Computed values

CH2C(O)CC(C)O* + O* → CHC(O)CC(C)O* + OH* on Mo(321) / optB88-vdW//rev-vdW-DF2 (remark: not checked against measurements) / reaction energy relative to isolated adsorbed species, without coadsorbate interactions 0.18 eV
amorphous HfO2 with 6.7 OH/nm², reaction OH* + PhPO3H2 → C6H6O3P* + H2O (PhPO3H2 = phenylphosphonic acid), 1.19 nm² cell / HSE06-D3(BJ)//r²SCAN+rVV10 (remark: not checked against measurements; one patch of a glass that a learned potential made) / reaction energy from the separated reactants to the adsorbed products -2.43 eV / overall energy change from isolated reactants to isolated products (with annealing of the surface) -1.26 eV